{"compound": "AlN", "system": "nearest-neighbor S_N–Vac_N pair, lowest-energy configuration for each charge state", "method": "DD-r2SCAN", "remark": "not checked against measurements", "relaxation volume (charge +1, Fermi level at the valence band top) [Å³]": 11.9, "relaxation volume (charge +1, Fermi level at the conduction band bottom) [Å³]": 19.0, "slope of the formation energy with tensile biaxial strain in the (001) plane (charge +1, Fermi level at the valence band top) [meV/%]": -128, "slope of the formation energy with tensile strain under uniaxial stress along [100] (charge +1, Fermi level at the valence band top, minimum over orientations) [meV/%]": -86, "slope of the formation energy with tensile strain under uniaxial stress along [100] (charge +1, Fermi level at the valence band top, maximum over orientations) [meV/%]": -7}
{"compound": "4H-SiC", "space_group": "P63mc", "system": "Be on Si's site next to vanadium (V, which isn't a vacancy) on Si's site, in its lowest form at each charge", "method": "r²SCAN", "remark": "not checked against measurements", "relaxation volume (charge -1, Fermi level at the valence band top) [Å³]": 1.0, "relaxation volume (charge -1, Fermi level at the conduction band bottom) [Å³]": 0.6, "slope of the formation energy with tensile biaxial strain in the (001) plane (charge -1, Fermi level at the valence band top) [meV/%]": -41, "slope of the formation energy with tensile strain under uniaxial stress along [100] (charge -1, Fermi level at the valence band top, minimum over orientations) [meV/%]": -34, "slope of the formation energy with tensile strain under uniaxial stress along [100] (charge -1, Fermi level at the valence band top, maximum over orientations) [meV/%]": -8}
{"compound": "Si", "system": "nearest-neighbor In_Si–Pt_Si pair, lowest-energy configuration for each charge state", "method": "HSE", "relaxation volume (charge 0) [Å³]": 10.3, "slope of the formation energy with tensile biaxial strain in the (001) plane (charge 0, minimum over orientations) [meV/%]": -120, "slope of the formation energy with tensile biaxial strain in the (001) plane (charge 0, maximum over orientations) [meV/%]": -59, "slope of the formation energy with tensile strain under uniaxial stress along [110] (charge 0, minimum over orientations) [meV/%]": -111, "slope of the formation energy with tensile strain under uniaxial stress along [110] (charge 0, maximum over orientations) [meV/%]": -1}
{"compound": "alpha-quartz SiO₂", "system": "nearest-neighbor As_Si–S_O pair, lowest-energy configuration for each charge state", "method": "HSE", "remark": "not checked against measurements", "relaxation volume (charge -1, Fermi level at the valence band top) [Å³]": 31.9, "relaxation volume (charge -1, Fermi level at the conduction band bottom) [Å³]": 15.0, "slope of the formation energy with tensile biaxial strain in the (001) plane (charge -1, Fermi level at the valence band top) [meV/%]": -132, "slope of the formation energy with tensile strain under uniaxial stress along [100] (charge -1, Fermi level at the valence band top, minimum over orientations) [meV/%]": -103, "slope of the formation energy with tensile strain under uniaxial stress along [100] (charge -1, Fermi level at the valence band top, maximum over orientations) [meV/%]": -18}
{"compound": "GaN", "system": "nearest-neighbor Fe_Ga–Zn_Ga pair, lowest-energy configuration for each charge state", "method": "DD-r2SCAN", "remark": "not checked against measurements", "relaxation volume (charge -1, Fermi level at the valence band top) [Å³]": 3.0, "relaxation volume (charge -1, Fermi level at the conduction band bottom) [Å³]": -3.0, "slope of the formation energy with tensile biaxial strain in the (001) plane (charge -1, Fermi level at the valence band top) [meV/%]": -41, "slope of the formation energy with tensile strain under uniaxial stress along [100] (charge -1, Fermi level at the valence band top) [meV/%]": -14}
{"compound": "monoclinic HfO₂", "system": "nearest-neighbor F_O–Lu_Hf pair, lowest-energy configuration for each charge state", "method": "DD-r2SCAN", "remark": "not checked against measurements", "relaxation volume (charge +1, Fermi level at the valence band top) [Å³]": 4.2, "relaxation volume (charge +1, Fermi level at the conduction band bottom) [Å³]": 5.5}
{"compound": "alpha-Al₂O₃", "system": "nearest-neighbor N_O–Zn_Al pair, lowest-energy configuration for each charge state", "method": "r²SCAN", "remark": "not checked against measurements", "relaxation volume (charge -1, Fermi level at the valence band top) [Å³]": 7.4, "relaxation volume (charge -1, Fermi level at the conduction band bottom) [Å³]": -0.5}
{"compound": "zinc-blende ZnS", "space_group": "No. 216", "system": "Laᵢ defect, lowest-energy state along the hop path", "method": "HSE", "remark": "not checked against measurements", "relaxation volume (charge +3, Fermi level at the valence band top) [Å³]": 46.5, "relaxation volume (charge +3, Fermi level at the conduction band bottom) [Å³]": 76.9}
{"compound": "cubic Y₂O₃", "system": "nearest-neighbor F_O–Hf_Y pair, lowest-energy configuration for each charge state", "method": "DD-r2SCAN", "remark": "the pair may not be bound; not checked against measurements", "relaxation volume (charge +2, Fermi level at the valence band top) [Å³]": -5.4, "relaxation volume (charge +2, Fermi level at the conduction band bottom) [Å³]": 4.0, "slope of the formation energy with tensile biaxial strain in the (001) plane (charge +2, Fermi level at the valence band top, minimum over orientations) [meV/%]": 42, "slope of the formation energy with tensile biaxial strain in the (001) plane (charge +2, Fermi level at the valence band top, maximum over orientations) [meV/%]": 62, "slope of the formation energy with tensile strain under uniaxial stress along [110] (charge +2, Fermi level at the valence band top, minimum over orientations) [meV/%]": 10, "slope of the formation energy with tensile strain under uniaxial stress along [110] (charge +2, Fermi level at the valence band top, maximum over orientations) [meV/%]": 25}
{"compound": "BN", "space_group": "F-43m", "system": "Be on B's site next to a vacancy of N, in its lowest form at each charge", "method": "r²SCAN", "remark": "not checked against measurements", "relaxation volume (charge +1, Fermi level at the valence band top) [Å³]": 3.4, "relaxation volume (charge +1, Fermi level at the conduction band bottom) [Å³]": 4.0, "slope of the formation energy with tensile biaxial strain in the (001) plane (charge +1, Fermi level at the valence band top) [meV/%]": -132, "slope of the formation energy with tensile strain under uniaxial stress along [110] (charge +1, Fermi level at the valence band top, minimum over orientations) [meV/%]": -94, "slope of the formation energy with tensile strain under uniaxial stress along [110] (charge +1, Fermi level at the valence band top, maximum over orientations) [meV/%]": -38}
{"compound": "bixbyite In₂O₃", "system": "Ga_In defect, lowest-energy configuration for each charge state", "method": "DD-r2SCAN", "remark": "not checked against measurements", "relaxation volume (charge +1, Fermi level at the valence band top) [Å³]": -5.9, "relaxation volume (charge +1, Fermi level at the conduction band bottom) [Å³]": -0.3}
{"compound": "Ge", "system": "Bi_Ge defect, lowest-energy configuration for each charge state", "method": "HSE", "relaxation volume (charge +1, Fermi level at the valence band top) [Å³]": 17.1, "relaxation volume (charge +1, Fermi level at the conduction band bottom) [Å³]": 25.2, "slope of the formation energy with tensile biaxial strain in the (001) plane (charge +1, Fermi level at the valence band top) [meV/%]": -100, "slope of the formation energy with tensile strain under uniaxial stress along [110] (charge +1, Fermi level at the valence band top) [meV/%]": -49}